DFT results

formula	symmetry	theory	remark	highest-frequency Γ mode without LO–TO splitting [cm^-1]
cubic AlCdPtSc	#216	PET-OMat-S (machine-learned potential)	without LO-TO splitting	263
Ge3C	P-6m2	MACE-MPA-0 (machine-learned potential)	without LO-TO splitting	617